Q: What does r²SCAN+rVV10//rev-vdW-DF2 give for CH3CH2C adsorbed on Al-terminated Al3Ta(110) (remark: the same calculation in rev-vdW-DF2 missed its lab check)?
A: The formation energy ΔE_f with respect to gaseous CH4 and H2 is 2.96 eV.

Q: What does r²SCAN with semicore states give for an O atom (bonded to 3 In and 1 Zn at 2.04 to 2.24 Å) in a-InZnO (In:Zn = 2:1) (defect-free, quenched sample 1) (remark: such values missed their lab check; a learned potential made the glass)?
A: The nuclear quadrupole coupling constant C_Q of ¹⁷O is 2.86 MHz.

Task: estimate the optB88-vdW//rev-vdW-DF2 result for the reaction 5 Al(C2H5)3(g) + TaI5(g) → Ta(s) + 5 Al(C2H5)2I(g) + 5/2 C2H4(g) + 5/2 C2H6(g) (remark: this method missed its lab check, putting depositions too far uphill).
Answer: electronic energy change of the reaction, ΔE -1.63 eV, reaction free energy at 200 °C with each gas at 1 bar -4.42 eV, reaction free energy at 300 °C with each gas at 1 bar -4.98 eV and reaction free energy at 400 °C with each gas at 1 bar -5.52 eV

Task: estimate the PBE0-D3(BJ)/SMD//B3LYP-D4 result for the rupture of the Si–N linkage of the Si(OH)2-NH moiety in a ring-shaped silicon nitride model cluster, Si(OH)2NH(SiH2NH)2, by the OH⁻ ion in water (3 further explicit waters, etchant at 1 mol/L, an alternative to the lowest path found, associative path) (remark: this method missed its lab check; ωB97M-V's Si-N barriers are far below those from measured etch rates).
Answer: ΔG‡ at 25 °C (maximum rise in G from the reactants or any prior minimum) 55.5 kJ mol⁻¹

Task: estimate the r²SCAN+rVV10 result for the etch step *NH2 + *NH → *N + NH3(g) (NH3 forming from NH2 and a neighbouring NH; once the site has reacted with 3 HF) on clean (10-10) surface of AlN (0.93 nm² cell) (remark: not checked against measurements; other bonds change too; the initial surface may have a lower form).
Answer: reaction energy to separated products at the most favorable site found 2.71 eV

Q: What does rev-vdW-DF2 give for CH2C(CH)OH* dissociation to CH2C(CH)O* + H* at the (10-11) surface of ruthenium (remark: this method missed its lab check)?
A: The forward activation barrier from the adsorbed reactant is 0.80 eV.

Task: estimate the transition-state theory on optB88-vdW//r²SCAN+rVV10 (no better than guessing on published processes) result for the initial uptake of RuO4 after the inhibitor pyrrole (100 Pa; a layer with a one-molecule gap in each cell wherever it stays) on bare TiN(100) versus amorphous Si3N4 with 4.3 NH2 and 4.3 NH per nm² (precursor at 10 Pa) (remark: r2SCAN+rVV10 missed its lab check on sticking probabilities; first steps on ideal surfaces, not a film's selectivity; one patch of a glass that a learned potential made; the limits are for a further step that takes 1 s or no time; the slab has a lower form; this approach missed its lab check on selectivity; uptake on Si3N4 is rough; uptake on TiN(100) may be too high).
Answer: lower limit of the base-10 logarithm of the rate of uptake on TiN(100) relative to that on Si3N4 at 350 °C 6.7 and upper-bound log10 uptake-rate ratio TiN(100)/Si3N4 at 350 °C 8.4

Task: estimate the RPBE ΔSCF on r²SCAN+rVV10 geometries result for a Cl atom (in Cl2HSi; bonded to Si, and to W of the surface) of reacted SiHCl3 (split into Cl2HSi (on W) and Cl (on W)) on bare W(110) slab (coverage 0.88 per nm²) (remark: not checked against measurements; other products may be lower).
Answer: Cl 2p3/2 XPS chemical shift referenced to Cl bonded to Si in the free SiHCl3 molecule after addition of the adsorbate-free surface's work function -3.08 eV

Task: estimate the LC-ωPBE-D3(BJ)/SMD//B3LYP-D4 result for the transformation of SiH2F2 plus H2O into SiHF2(OH) plus H2 under aqueous conditions (undissociated molecules at 1 mol/L in pure water, no explicit solvent) (remark: checked against only a few measurements).
Answer: reaction free energy at 25 °C -92.0 kJ mol⁻¹

Q: What does transition-state theory on rev-vdW-DF2//r²SCAN+rVV10 give for the reaction O-H* + HfCpCl3 → O-HfCl3* + CpH (HfCpCl3 = trichloro(cyclopentadienyl)hafnium) on hydroxylated monoclinic ZrO2(-111), with 4.5 bridging OH per nm² (1.33 nm² cell, gas at 10 Pa) (remark: this method missed its lab check on sticking probabilities; a higher saddle may lie on the way)?
A: The base-10 logarithm of the reverse rate coefficient in s⁻¹ at 250 °C is 9.7 and the log10 of the fraction of impinging molecules that react at 250 °C is 0.0.

Task: estimate the HSE06-D3//r²SCAN+rVV10 result for CH2F2 adsorbed on the clean, buckled-dimer Si(100)-p(2×2) surface (coverage 0.85 per nm², intact) (remark: the same calculation in r2SCAN+rVV10 missed its lab check).
Answer: ΔE_ads (negative means binding) -0.27 eV

Task: estimate the r2SCAN meta-GGA result for the O_i defect in monoclinic HfO2 (charge -2) (remark: such values missed their lab check, which had only other elements; the frozen core may make Hf's shifts 10 to 20% too large).
Answer: initial-state Hf 4f ΔBE referenced to the defect-free host (1 atom, distance to defect center 2.1 Å, algebraic minimum over 2 nonequivalent sites at that distance) -0.57 eV, initial-state Hf 4f core-level binding energy shift relative to the pristine crystal for an atom 2.1 Å from the defect center (higher value of 2 inequivalent site types at that distance) -0.30 eV, initial-state Hf 4f core-level binding energy shift relative to the pristine crystal for an atom 2.2 Å from the defect center -0.49 eV, initial-state Hf 4f core-level binding energy shift relative to the pristine crystal for an atom 3.2 Å from the defect center -0.34 eV, initial-state Hf 4f ΔBE referenced to the defect-free host (1 atom, distance to defect center 3.3 Å, algebraic minimum over 2 nonequivalent sites at that distance) -0.39 eV and initial-state Hf 4f core-level binding energy shift relative to the pristine crystal for an atom 3.3 Å from the defect center (higher value of 2 inequivalent site types at that distance) -0.29 eV

Task: estimate the optB88-vdW//rev-vdW-DF2 result for Co(acac)2* on the Co(0001) surface (acac: acetylacetonate) (remark: the same calculation in rev-vdW-DF2 missed its lab check).
Answer: binding energy to the surface (negative if bound) -2.51 eV and formation energy taking Co(s), CH4(g), H2O(g) and H2(g) as the reference states 8.44 eV

Task: estimate the ωB97M-V/SMD//B3LYP-D4 result for the aqueous cleavage of the Si-N bond of Si(NH2)2F-N(SiH3)2 (a cluster model of silicon nitride) by acid hydrolysis with H3O⁺ (3 further explicit waters, etchant at 1 mol/L, associative path) (remark: this method missed its lab check).
Answer: Gibbs free energy of the reactant complex relative to the separated reactants at 25 °C 10.3 kJ mol⁻¹, G(TS1) − G(separated reactants) for Si–O formation at 25 °C 22.1 kJ mol⁻¹, Gibbs free energy of the first intermediate (adduct) relative to the separated reactants at 25 °C -3.1 kJ mol⁻¹, Gibbs free energy of the second transition state (H transfer) relative to the separated reactants at 25 °C 7.8 kJ mol⁻¹, Gibbs free energy of the second intermediate (adduct) relative to the separated reactants at 25 °C 3.2 kJ mol⁻¹ and G_rel of the 3rd intermediate (adduct, T = 25 °C, zero at isolated reactants) -57.4 kJ mol⁻¹

Task: estimate the rev-vdW-DF2 result for gaseous Al(C9H11F6N2O)(Me)2 (C9H11F6N2O has SMILES CN(C)CCN=C(C=C([O-])C(F)(F)F)C(F)(F)F) (from the crystal with space group P21/c, 4 formula units per primitive cell, hypothetical packing copied from the In analogue, an ordered model of a disordered crystal).
Answer: dipole moment 6.60 D, lowest harmonic vibrational frequency 18 cm⁻¹, average Al–O bond length 1.952 Å, average Al–N bond length 2.149 Å and average Al–C bond length 1.986 Å

Task: estimate the HSE06 on r²SCAN geometries result for an H atom (neighbours Ga at 1.64 Å (which has 3 O), In at 2.00 Å (4 O); nearest O at 2.61 and 2.70 Å) at an O vacancy holding two H (charge +1; as two H on metals; the missing O was bonded to 2 In and 1 Ga; nearest metals Ga at 1.7 Å, In at 2.0 Å, In at 2.4 Å, Ga at 3.3 Å and Zn at 3.9 Å) in reduced-density amorphous InGaZnO4 (ρ = 4.75 g cm⁻³) (remark: a learned potential made the glass; the structure isn't a minimum in HSE06; this form is never the stable one in HSE06).
Answer: A_iso(¹H) 20.8 MHz, weakest principal hyperfine coupling to the hydrogen-1 nucleus 17.2 MHz, second-strongest principal hyperfine coupling to the hydrogen-1 nucleus 18.6 MHz and ¹H hyperfine coupling tensor principal component (largest in magnitude) 26.6 MHz

Q: What does PBEsol + Landauer transport give for Ti in the Σ = 5 (210) symmetric tilt boundary of fcc Ir, tilt axis [001] (substituting for Ir, 3.03 solute atoms per nm²) (remark: the same calculation in r2SCAN missed its lab check on pure metals' clean boundaries; may not be converged)?
A: The change in specific resistance relative to the clean grain boundary is 0.218 fΩ m², the resistance–area product (RA) is 0.666 fΩ m², the electron reflection coefficient R (mean) is 57.9 % and the Landauer conductance per unit area is 0.8688 ×10¹⁵ S/m².

Q: What does r2SCAN meta-GGA give for an O atom (bonded to 1 Ga and 3 Zn; 2.89 Å from the defect) at an O vacancy holding one H (charge +1; as H on metal; the missing O was bonded to 1 In and 2 Zn; nearest metals Zn at 2.0 Å, Zn at 2.2 Å, In at 2.5 Å, Zn at 3.0 Å and In at 3.1 Å) in amorphous InGaZnO_x (In/Ga/Zn molar ratio 2/1/3) (remark: not checked against measurements; a learned potential made the glass; without the cell's charged background, about 0.2 eV higher per unit of positive charge; with the core hole its sign may differ)?
A: The O 1s binding energy shift in the initial-state approximation, relative to the O mean in the pristine film is -0.04 eV and the initial-state oxygen 1s core-electron binding energy minus that of the same atom without the defect is -0.09 eV.

Task: estimate the HSE06 hybrid DFT result for a vacancy of In in CuAu-I ordered InGaAs2 (P-4m2) (an ordered alloy, in its lowest form at each charge) (remark: not checked against measurements).
Answer: lowest principal elastic dipole moment at charge -1 and E_F = E_v (positive sign: defect expands the lattice) -14.2 eV, middle of the three eigenvalues of the elastic dipole P, charge state q = -1, Fermi level pinned at the VBM, P > 0 for expansion -14.2 eV and maximum eigenvalue of the elastic dipole tensor P_ij for q = -1 and E_F = E_VBM (positive = expansive) -3.0 eV

Task: estimate the transition-state theory on r²SCAN+rVV10 result for the reaction O-H* + (O)2MoF4* → (O)3MoF3* + HF (later ligand exchange; following O-H* + MoF6 → O-MoF5* + HF and then O-H* + O-MoF5* → (O)2MoF4* + HF; the grafted Mo is bonded to two O and one OH of the surface) on hydroxylated (0001) surface of α-Al2O3 with a bridging OH density of 15.3 nm⁻² (1.37 nm² cell) (remark: this method missed its lab check on barriers; the products lie above the transition state).
Answer: common logarithm of the reaction rate constant over the barrier (s⁻¹) at T = 100 °C 3.7, common logarithm of the reaction rate constant over the barrier (s⁻¹) at T = 200 °C 5.7, common logarithm of the reaction rate constant over the barrier (s⁻¹) at T = 300 °C 6.9 and common logarithm of the reaction rate constant over the barrier (s⁻¹) at T = 400 °C 7.8

Task: estimate the LAK result for interstitial H in a stack of amorphous Al2O3 between Mo(110) electrodes (1.3 Å from the electrode's outer plane at interface 1, 8.9×10¹³ per cm²) (remark: one site in one model; not checked against measurements).
Answer: E^f at E_F of the metal electrode, vs. H2 molecules -0.57 eV

Task: estimate the transition-state theory on RPBE//r²SCAN+rVV10 result for the etch step *Re + *F → ReF(g) (the Re is an adatom, and takes F from the terrace) on Re(0001) with a terrace F coverage of 1.0 nm⁻² (1.05 nm² cell) (remark: not checked against measurements; a higher saddle may lie on the way; the products lie above the transition state).
Answer: log10(k [s⁻¹]) of the activated step at 25 °C 9.3, log10(k [s⁻¹]) of the activated step at 250 °C 10.8 and log10(k [s⁻¹]) of the activated step at 600 °C 11.5

Task: estimate the r²SCAN ΔSCF result for an In atom (neighbours O at 2.13, 2.13, 2.13, 2.15 and 2.21 Å; nearest metal In at 3.16 Å; 2.47 Å from the defect) at an O vacancy (charge +2; the missing O was bonded to 3 In; nearest metals In at 2.5 Å, In at 2.9 Å, In at 3.2 Å, In at 3.6 Å and In at 3.8 Å) in In2O3 in the amorphous state (remark: not checked against measurements; a learned potential made the glass; includes a lasting rearrangement of the glass; without the cell's charged background, about 0.2 eV higher per unit of positive charge).
Answer: XPS chemical shift ΔE_b of the In 3d level relative to its mean in the defect-free film 0.42 eV

Q: What does ωB97M-V//ωB97X-D3(BJ) give for gaseous SiBr2I (name: dibromoiodosilyl radical)?
A: The positive-ion energy change on relaxing from the neutral's geometry is -1.03 eV and the ΔE for anion relaxation from the neutral equilibrium structure is -0.95 eV.

Q: What does r2SCAN meta-GGA give for the [1-10](115) symmetric tilt grain boundary in C11b-type WSi2 (remark: not checked against measurements; the work of separation may be too high; may not be converged)?
A: The work of separation (W_sep) is 3.34 J/m².

Task: estimate the GGA-PBEsol result for the band of the O-H stretch of weakly hydrogen-bonded OH bonded to Si (the lower in wavenumber of 2 such; one mode per cell) at the reacting site before the step O-MoCl4* + H2O → O-MoCl3(OH)* + HCl (earlier: MoCl5 binds at O-H and loses Cl as HCl) on hydroxylated α-cristobalite SiO2(101) (single silanols, 4.9 OH/nm²) (1.6 nm² cell) (remark: not checked against measurements).
Answer: IR band intensity per simulation cell (electric field along the surface normal) 170 km/mol

Q: What does PBEsol (partly with r²SCAN force constants) + T-matrix and Boltzmann transport give for the H_C defect in zinc-blende SiC (charge +1, H relaxed off the site, like an interstitial beside a vacancy, no free-carrier scattering, 1e20 defects/cm³) (remark: the same calculation in r2SCAN missed its lab check on dopants that give free carriers; the defect's scattering is probably a little low; may not be converged in the phonon mesh; from a small supercell, whose images affect the defect strongly)?
A: The κ_lat at 300 K with the defect modeled as a pure force-constant perturbation is 163 W/m-K.

Q: What does GGA-PBEsol give for L21 GaVNi2 (r2SCAN structure) (remark: the lattice has imaginary phonons at 295 K in one or more functionals)?
A: The ⟨v_F⟩ is 2.57 ×10⁵ m/s.

Task: estimate the transition-state theory on ωB97M-V//r²SCAN+rVV10 result for RuO4 adsorbed on amorphous WO3 surface bearing 4.1 OH groups per square nanometer, a model of the native oxide on W metal (1.46 nm² cell) (remark: not checked against measurements; one patch of a glass that a learned potential made).
Answer: Arrhenius activation energy for molecular desorption (250 °C) 0.53 eV, lg(k_des/s⁻¹), molecular desorption, T = 150 °C 9.3, lg(k_des/s⁻¹), molecular desorption, T = 250 °C 10.5, lg(k_des/s⁻¹), molecular desorption, T = 350 °C 11.3 and lg(k_des/s⁻¹), molecular desorption, T = 450 °C 11.9

Q: What does r2SCAN meta-GGA give for Ge (#227) (under a constant hydrostatic pressure of 8 GPa, in shear on (111) along [11-2], other stresses relaxed, stress and strain counted from the hydrostatic state)?
A: The shortest Ge–Ge bond length at peak stress among bonds present in the unstrained crystal is 2.38 Å and the d_max(Ge–Ge) at peak stress over the neighbour pairs of the undeformed lattice is 2.42 Å.

Q: What does r2SCAN meta-GGA give for polar orthorhombic (Pca21) Hf0.5Zr0.5O2 with Ga on 6.25% of the cation sites, Sc on 6.25% of the cation sites and compensating vacancies on 3.12% of the O sites (stress-free, one quasi-random Hf14Zr14Ga2Sc2O62 cell, uniform polarization reversal with the polar and spacer layers swapping roles) (remark: the same calculation in r2SCAN+rVV10 missed its lab check; a more distorted form of the stress-free polar phase is lower; real films switch at far lower fields)?
A: The intrinsic coercive field from the maximum slope of the switching path, forward is 12.9 MV/cm and the intrinsic coercive field from the maximum slope of the switching path, backward is 5.5 MV/cm.

Q: What does r²SCAN+rVV10 on rescaled PBEsol geometries give for the Al(501) surface (#225) (unreconstructed, vicinal to (100)) (remark: not checked against measurements)?
A: The work function φ is 4.34 eV.
Measurements on Al (Fm-3m) find a work function of 4.2 eV (average value).